DFT results

SrAlO(BO3) (space group Pccn, no. 56), (110) surface, O-terminated, with O beneath / r²SCAN / filled surface states above valence top 0.49 eV / tensile surface stress averaged over directions 0.3 N/m
orthorhombic perovskite LaTmO3(100) surface, terminated by 2 O, with LaO beneath / r²SCAN (remark: 4f levels left out) / filled surface states above valence top 0.41 eV / empty surface states below conduction bottom 0.94 eV / tensile surface stress averaged over directions 0.8 N/m
Al2(CN2)3(11-20) surface (space group R-3c, no. 167), CN4-terminated, with 2 C beneath / r²SCAN / filled surface states above valence top 1.48 eV / tensile surface stress averaged over directions 1.3 N/m
C10H10Cl4MnN2(20-1) surface (space group C2/c, no. 15), H-terminated, with CH beneath / r2SCAN+rVV10 / filled surface states above valence top 0.15 eV / tensile surface stress averaged over directions 0.2 N/m
BaZn2(BO3)2(001) surface (space group P2_12_12_1, no. 19), terminated by a half layer of O, with Ba, B, O, Zn, 3 O, Zn, BO, BO, Zn, 3 O, Zn, O, B, Ba, 2 O and Ba beneath / r²SCAN / filled surface states above valence top 0.78 eV / tensile surface stress averaged over directions -0.2 N/m
monoclinic tungsten trioxide(10-2) surface (space group P2_1/c, no. 14), W-terminated, with O beneath / r²SCAN / filled surface states above valence top 0.23 eV / tensile surface stress averaged over directions 1.3 N/m
MgCo2(PO4)2(001) surface (space group P2_1/c, no. 14), terminated by a half layer of Mg, with O beneath / r2SCAN+U / filled surface states above valence top 0.31 eV / empty surface states below conduction bottom 0.48 eV / tensile surface stress averaged over directions -1.1 N/m
Ba2HgS3(100) surface (space group Pnma, no. 62), Ba-terminated, with S beneath / r2SCAN+rVV10 / filled surface states above valence top 0.14 eV / tensile surface stress averaged over directions 0.1 N/m
Al2Ge2O7(100) surface (space group P2_1/c, no. 14), O-terminated, with Al beneath / r²SCAN / filled surface states above valence top 0.30 eV / tensile surface stress averaged over directions 1.8 N/m
BiScO4(311) surface (space group Cmmm, no. 65), O-terminated, with O and BiSc beneath / r²SCAN / filled surface states above valence top 0.53 eV / tensile surface stress averaged over directions -0.3 N/m
xenotime yttrium phosphate(110) surface (space group I4_1/amd, no. 141), terminated by 2 O, with YP beneath / r²SCAN / filled surface states above valence top 0.45 eV / empty surface states below conduction bottom 0.58 eV / tensile surface stress averaged over directions 2.0 N/m
BaP2O6 (barium metaphosphate) (space group P2_1/c, no. 14), (001) surface, O-terminated, with P beneath / r²SCAN / filled surface states above valence top 0.58 eV / tensile surface stress averaged over directions 1.0 N/m
(NH4)2NaInF6 (space group Fm-3m), (110) surface, ending in 2 F over 2 H / r²SCAN / filled surface states above valence top 0.66 eV / tensile surface stress averaged over directions -0.2 N/m
BaPd2O3(001) surface (space group I4_1/amd, no. 141), terminated by a half layer of Pd, with BaO3 beneath / r²SCAN / filled surface states above valence top 0.15 eV / empty surface states below conduction bottom 0.83 eV / tensile surface stress averaged over directions 0.3 N/m
BiHP4O12(001) surface (space group P-1, no. 2), O-terminated, with O and PO beneath / r²SCAN / filled surface states above valence top 0.46 eV / empty surface states below conduction bottom 0.52 eV / tensile surface stress averaged over directions 0.3 N/m
Cs2CrO4 (space group Pnma), (001) surface, ending in Cs over 2 O / r²SCAN / filled surface states above valence top 0.11 eV / tensile surface stress averaged over directions 0.1 N/m